Relaxed structures from a DFT study of the reaction TaF5* → TaF4* + F* on Al-terminated Al3Ta(110) precovered with 7.2 CH3 per nm²

They can include metastable forms and reference structures, such as a clean host or a free molecule. Learned potentials proposed many of the starting structures, and made any amorphous part.

A slab (Al66C10H30Ta18), relaxed in rev-vdW-DF2 with the first 48 atoms held:
124
Lattice="10.8783 0 0 -2.7196 12.8247 0 0 0 25" pbc="T T F"
Al 1.36 2.138 6
Al 4.079 2.138 6
Al 6.799 2.138 6
Al 9.518 2.138 6
Al -1.36 6.412 6
Al 1.36 6.412 6
Al 4.079 6.412 6
Al 6.799 6.412 6
Al -1.36 10.687 6
Al 1.36 10.687 6
Al 4.079 10.687 6
Al 6.799 10.687 6
Al 0 0 7.36
Ta 2.72 0 7.36
Al 5.439 0 7.36
Ta 8.159 0 7.36
Ta 0 4.275 7.36
Al 2.72 4.275 7.36
Ta 5.439 4.275 7.36
Al 8.159 4.275 7.36
Al 0 8.55 7.36
Ta 2.72 8.55 7.36
Al 5.439 8.55 7.36
Ta 8.159 8.55 7.36
Al 1.36 2.138 8.72
Al 4.079 2.138 8.72
Al 6.799 2.138 8.72
Al 9.518 2.138 8.72
Al -1.36 6.412 8.72
Al 1.36 6.412 8.72
Al 4.079 6.412 8.72
Al 6.799 6.412 8.72
Al -1.36 10.687 8.72
Al 1.36 10.687 8.72
Al 4.079 10.687 8.72
Al 6.799 10.687 8.72
Ta 0 0 10.079
Al 2.72 0 10.079
Ta 5.439 0 10.079
Al 8.159 0 10.079
Al 0 4.275 10.079
Ta 2.72 4.275 10.079
Al 5.439 4.275 10.079
Ta 8.159 4.275 10.079
Ta 0 8.55 10.079
Al 2.72 8.55 10.079
Ta 5.439 8.55 10.079
Al 8.159 8.55 10.079
Al 6.791 2.135 11.333
Al 4.098 6.408 11.339
Al 1.395 6.391 11.449
Al 6.815 6.463 11.432
Al 4.042 10.67 11.387
Al 1.349 2.135 11.461
Al 4.073 2.135 11.458
Al 9.502 2.138 11.463
Al -1.343 6.423 11.48
Al -1.341 10.68 11.471
Al 6.811 10.706 11.455
Al 1.345 10.648 11.644
Ta 8.085 0.012 12.712
Ta 2.691 0.051 12.739
Ta 0.024 4.255 12.698
Ta 5.479 4.287 12.715
Ta 2.799 8.459 12.758
Ta 8.179 8.583 12.845
Al 5.384 0.025 12.941
Al 8.203 4.293 12.925
Al 5.479 8.65 12.888
Al 10.83 0.057 12.992
Al 2.721 4.203 12.957
Al 0.032 8.399 13.018
Al 6.82 2.145 13.914
Al 4.147 6.366 13.911
Al 4.042 10.72 13.977
Al 6.81 6.355 14.061
Al -1.199 10.698 14.204
Al 1.346 2.11 14.295
Al 9.477 2.249 14.272
Al 4.148 2.339 14.311
Al -1.237 6.141 14.308
Al 1.465 6.273 14.279
Al 6.761 10.841 14.267
H 2.342 8.71 14.868
H 7.882 8.633 15.137
Al 0.757 12.47 15.149
C 2.88 9.656 15.204
C 7.174 7.798 15.418
H 2.061 10.255 15.62
H 6.238 8.293 15.711
H 3.513 9.296 16.031
C 8.761 2.389 16.166
H 7.752 2.838 16.244
C 1.938 6.218 16.247
C -0.886 10.261 16.167
C 1.093 1.839 16.286
C 4.38 2.761 16.274
H 4.599 3.842 16.25
C 9.533 5.956 16.305
H 7.652 7.346 16.296
H 0.091 9.778 16.336
C 6.766 11.089 16.269
H -1.649 9.514 16.437
H 0.201 1.233 16.503
H 2.996 6.452 16.46
H 7.433 11.931 16.52
H 8.702 1.381 16.608
H -0.55 5.249 16.585
H 8.58 5.514 16.634
H 5.751 11.378 16.591
H 1.947 1.31 16.736
H 5.262 2.26 16.704
H 1.733 5.218 16.66
H 0.98 2.796 16.823
H 9.42 3.016 16.786
H 1.334 6.951 16.806
H 3.529 2.592 16.945
H -1.177 6.89 16.864
H 7.08 10.22 16.863
H -0.99 11.088 16.888
C 1.568 12.382 16.948
H 2.64 12.631 16.88
H 1.474 11.388 17.406
H 3.825 0.287 17.627
